1. amorphous InGaZnO4 cooled from the melt at 270 K/ps, O atom (neighbours Zn at 2.01 Å (which has 4 O), Zn at 2.03 Å (4 O), Zn at 2.03 Å (4 O), In at 2.06 Å (5 O)), melt-quench model no. 5, without defects, 1 eV smearing, energy calibration from the experimental ZnO peak position: r2SCAN with half a core hole (remark: such values missed their lab check; a learned potential made the glass) onset of the O K-edge absorption (where the cross-section reaches 0.25 Mb) 531.37 eV, centroid of the O K-edge absorption (over 528 to 548 eV) 538.93 eV, peak energy of the O K-edge absorption (1st of 4 peaks) 534.9 eV, peak energy of the O K-edge absorption (2nd of 4 peaks) 538.2 eV, peak energy of the O K-edge absorption (3rd of 4 peaks) 540.7 eV, peak energy of the O K-edge absorption (4th of 4 peaks) 545.8 eV